When Sn₂PdSrSi in I4mm, no. 107 is calculated with DFT (r2SCAN), the density of states at the Fermi energy is 0.30 per eV per atom.

When V₁₃Ti₃ in Amm2, no. 38 is calculated with DFT (r2SCAN), the density of states at the Fermi energy is 1.18 per eV per atom.